DFT results

The 12 O atoms (those within 4 Å of the defect) at an O vacancy (charge 0; the missing O was bonded to 3 In and 1 Ga; nearest metals Ga at 1.8 Å, In at 2.0 Å, In at 2.3 Å, In at 2.6 Å and Ga at 3.6 Å) in amorphous InGaZnO4 was studied in r²SCAN (remark: not checked against measurements; a learned potential made the glass; it may ionize in a larger cell), where its average O 1s XPS binding-energy shift (initial-state approximation, referenced to the same atoms without the defect) equals 0.08 eV.